DFT results

compound  symmetry  system  theory  remark  result
3C-SiC  F-43m  B on C's site next to interstitial H, 3C polytype, charge +1, spin 1/2, about C2v symmetry, nucleus: C with 4 Si at 1.87 to 1.89 Å, 3.12 Å from the atom with the most spin, mean of 4 alike  HSE06 hybrid DFT  probably depends on the cell's size  isotropic HFCC for ¹³C 2.02 MHz; dipolar ¹³C hyperfine coupling constant T (A∥ = a_iso + 2T) 2.95 MHz; spin-up minus spin-down electron count in the atom's Voronoi cell 0.025 electrons; N_s↑ − N_s↓ in the atom's PAW sphere 0.001 electrons; p-orbital spin population in the atom's PAW sphere 0.015 electrons
cubic diamond (C)  -  substitutional Au, charge +1, spin 1, about C3v symmetry, nucleus: C with 4 C at 1.49 to 1.57 Å, 2.6 Å from the atom with the most spin, mean of 6 alike  PBEsol on HSE06 geometries  -  isotropic HFCC for ¹³C -3.11 MHz; dipolar ¹³C hyperfine coupling constant T (A∥ = a_iso + 2T) 0.95 MHz; spin-up minus spin-down electron count in the atom's Voronoi cell 0.019 electrons